Within r2SCAN+rVV10, C8H8N4O2S (Cc) is found to have an avg. Bader charge (C) of 0.07 e, an avg. Bader charge (H) of 0.17 e, an avg. Bader charge (O) of -1.38 e, an avg. Bader charge (N) of -0.45 e and an avg. Bader charge (S) of 2.61 e. CaIr2 (P63/mmc) was studied in r2SCAN, where its avg. Bader charge (Ca) equals 1.37 e and its avg. Bader charge (Ir) equals -0.68 e. Bi2Ca2OSr2 (I4/mmm) was studied in r2SCAN+rVV10, where its avg. Bader charge (Sr) equals 1.41 e, its avg. Bader charge (Ca) equals 1.40 e, its avg. Bader charge (Bi) equals -2.03 e and its avg. Bader charge (O) equals -1.56 e. LaMgPt (Pnma) was studied in r2SCAN, where its avg. Bader charge (La) equals 1.38 e, its avg. Bader charge (Mg) equals 1.41 e and its avg. Bader charge (Pt) equals -2.79 e. Ti2NiAl3 (P63/mmc) was studied in r2SCAN, where its avg. Bader charge (Ti) equals 1.07 e, its avg. Bader charge (Ni) equals -3.01 e and its avg. Bader charge (Al) equals 0.29 e. Within r2SCAN, CaNa2O7P2 (P-1) is found to have an avg. Bader charge (Na) of 0.90 e, an avg. Bader charge (Ca) of 1.67 e, an avg. Bader charge (P) of 3.86 e and an avg. Bader charge (O) of -1.60 e. Within r2SCAN, Ba2NbN3 (Cmce) is found to have an avg. Bader charge (Ba) of 1.42 e, an avg. Bader charge (Nb) of 2.19 e and an avg. Bader charge (N) of -1.68 e. Rh4SiSnZn2 (P4/mmm) was studied in r2SCAN, where its avg. Bader charge (Rh) equals -0.64 e, its avg. Bader charge (Zn) equals 0.53 e, its avg. Bader charge (Sn) equals 0.73 e and its avg. Bader charge (Si) equals 0.76 e. O8S2Sn (P2_1/c) was studied in r2SCAN, where its avg. Bader charge (Sn) equals 2.76 e, its avg. Bader charge (S) equals 4.08 e and its avg. Bader charge (O) equals -1.37 e. Ag3Br6Cl2Re (C2/m) was studied in r2SCAN+rVV10, where its avg. Bader charge (Ag) equals 0.64 e, its avg. Bader charge (Re) equals 1.50 e, its avg. Bader charge (Br) equals -0.40 e and its avg. Bader charge (Cl) equals -0.51 e. Within r2SCAN, Au5Cu2 (C2/c) is found to have an avg. Bader charge (Cu) of 0.41 e and an avg. Bader charge (Au) of -0.16 e. InIr2La6 (C2/m) was studied in r2SCAN, where its avg. Bader charge (La) equals 0.93 e, its avg. Bader charge (Ir) equals -1.90 e and its avg. Bader charge (In) equals -1.77 e.